crystal & case & functional & remark & result \\
\hline
bare Cu(111) & reaction Ru(EtCp)2 → C14H17Ru* + H* (by C-H scission; Ru(EtCp)2 = bis(ethylcyclopentadienyl)ruthenium) at a full inhibitor layer of pyridine (bound by pyridine → C5H4N* + ½ H2; 4.7 per nm²), 1.48 nm² cell & r²SCAN+rVV10 & the inhibitors move aside, over an unknown barrier & transition-state C–H distance (reacting atoms) 1.91 Å; transition-state H–Cu distance (reacting atoms) 1.61 Å; transition-state C–Cu distance (reacting atoms) 2.25 Å \\
bare W(110) & reaction Hf(NMe2)4 → C8H23HfN4* + H* (by C-H scission; Hf(NMe2)4 = tetrakis(dimethylamido)hafnium) at a full inhibitor layer of butanethiol (bound by BuSH → C4H9* + S* + ½ H2; 2.7 per nm²), 1.48 nm² cell & r²SCAN+rVV10 & - & transition-state C–H distance (reacting atoms) 1.51 Å; transition-state H–W distance (reacting atoms) 1.97 Å; transition-state C–W distance (reacting atoms) 3.11 Å \\
bare Ru(0001) & reaction Hf(OtBu)4 → C16H35HfO4* + H* (by C-H scission; Hf(OtBu)4 = tetrakis(tert-butoxo)hafnium) at a full inhibitor layer of 3-hexyne (bound by hexyne → C6H9* + ½ H2; 3.2 per nm²), 1.57 nm² cell & r²SCAN+rVV10 & an unconfirmed saddle; the inhibitors move aside, over an unknown barrier & transition-state C–H distance (reacting atoms) 1.72 Å; transition-state H–Ru distance (reacting atoms) 2.48 Å; transition-state C–Ru distance (reacting atoms) 2.36 Å \\
clean molybdenum (110) surface & reaction Mo(PhEt)2 → C16H19Mo* + H* (by C-H scission; Mo(PhEt)2 = bis(ethylbenzene)molybdenum) at a full inhibitor layer of 3-hexyne (bound by hexyne → C6H9* + ½ H2; 3.3 per nm²), less one molecule per cell,, 1.54 nm² cell & r²SCAN+rVV10 & - & transition-state C–H distance (reacting atoms) 1.56 Å; transition-state H–Mo distance (reacting atoms) 1.88 Å; transition-state C–Mo distance (reacting atoms) 2.44 Å \\
clean cobalt (0001) surface & reaction Ru(tmm)(CO)3 → C7H5O3Ru* + H* (by C-H scission; Ru(tmm)(CO)3 = tricarbonyl(trimethylenemethane)ruthenium) at a full inhibitor layer of acetic acid (bound by AcOH → C2H3O2* + ½ H2; 6.8 per nm²), 1.47 nm² cell & r²SCAN+rVV10 & an unconfirmed saddle; the inhibitors move aside, over an unknown barrier & transition-state C–H distance (reacting atoms) 1.78 Å; transition-state H–Co distance (reacting atoms) 1.57 Å; transition-state C–Co distance (reacting atoms) 1.97 Å \\
clean TiN(100) surface & reaction Zr(NMe2)4 → C8H23N4Zr* + H* (by C-H scission, on the surface's metal atoms; Zr(NMe2)4 = tetrakis(dimethylamido)zirconium) at a full inhibitor layer of bis(dimethylamino)dimethylsilane (bound by SiMe2(NMe2)2 → SiC4H12N* + C2H6N*; 1.1 per nm²), less one molecule per cell,, 1.78 nm² cell & r²SCAN+rVV10 & its electronic state is in doubt & transition-state C–H distance (reacting atoms) 1.54 Å; transition-state H–Ti distance (reacting atoms) 2.11 Å; transition-state C–Ti distance (reacting atoms) 3.40 Å \\